Within HSE06 on r2SCAN geometries, an O atom (bonded to 1 In, 1 Ga and 1 Zn at 1.79 to 2.05 Å) in amorphous InGaZnO4 (cooled at 3 K/ps) (defect-free, quenched sample 2) (remark: such values missed their lab check; a learned potential made the glass) is found to have an electric quadrupole coupling constant C_Q of the O-17 nucleus of 4.74 MHz.
Within DFT (r2SCAN), S-doped InAs (F-43m, 5.6×10²⁰ cm⁻³, 3.12% of As sites substituted) (neutral dopants in a periodic supercell, lattice constants fixed at the undoped r2SCAN+rVV10 values, without SOC) (remark: not checked against measurements) is found to have an impurity potential seen by electrons 1.27 eV from E_C at a crystal momentum transfer of 0.90 Å⁻¹ (rms matrix element × V_cell) of 93 eV Å³.
Ni interstitial at the a+c mixed threading dislocation core in hexagonal GaN [P63mc, hexagonal] (1/3⟨11-23⟩ dislocation on (1-100), line parallel to [0001], energetically preferred core among those found, defect–defect distance along the line 10.4 Å) was studied in DFT (r2SCAN) (remark: not checked against measurements), where its ε(+2/+1) − E_VBM,bulk at the core equals 0.64 eV, its ε(+1/0) − E_VBM,bulk at the core equals 1.31 eV, its ε(0/-1) − E_VBM,bulk at the core equals 1.93 eV, its ε(+2/+1) − E_VBM in the bulk equals 0.76 eV and its ε(+1/0) − E_VBM in the bulk equals 1.49 eV.
an adlayer of N(CH3)2 on Mo/N-terminated β-Mo2N(001) (1.08 nm² cell) was studied in rev-vdW-DF2 (remark: at best metastable in rev-vdW-DF2; a forced packing, past saturation), where its work function at a coverage of 7.4 per nm² equals 3.19 eV and its average Bader charge per adsorbate at a coverage of 7.4 nm⁻² equals -0.43 e.
BH2F(a) → BHF(a) + H(a) on the Rh(111) facet was studied in r2SCAN+rVV10//rev-vdW-DF2 (remark: not checked against measurements; the slab's lower magnetic state isn't used), where its ΔE_rxn (species adsorbed separately) equals -1.44 eV.
Within ωB97X-D3(BJ), vapor-phase SiCl2 insertion into a bond of CuCl producing Cu(SiCl3) is found to have a change in entropy from reactants to products at 298 K and 1 bar of -158.7 J/(mol K) and a ZPE contribution to the enthalpy of reaction of 6.2 kJ mol⁻¹.
Within transition-state theory with Eckart tunneling on ωB97M-V//ωB97X-D3(BJ), the gas-phase reaction Hf(N(CH3)2)3Cp + Si(NH2)4 → Hf(NHSi(NH2)3)(N(CH3)2)3 + CpH (second reactant: a molecular model of an amino group; surface modeled: silicon nitride) (remark: not checked against measurements; another of the model's groups binds in the highest saddle, which may lie too low) is found to have a log10 of the fraction of collisions leading to reaction at 100 °C (high-pressure limit) of -16.5, a log10 of the fraction of collisions leading to reaction at 200 °C (high-pressure limit) of -14.6, a log10 of the fraction of collisions leading to reaction at 300 °C (high-pressure limit) of -13.3 and a log10 of the fraction of collisions leading to reaction at 400 °C (high-pressure limit) of -12.4.
Within HISS, an O vacancy holding one H in amorphous In-Ga-Zn oxide (In:Ga:Zn = 3:1:2) (17 sampled sites that can trap electrons, Fermi level at the conduction band minimum) (remark: a learned potential made the glass; not checked against measurements) is found to have a proportion of sites with a stable charge of +1 of 100 %.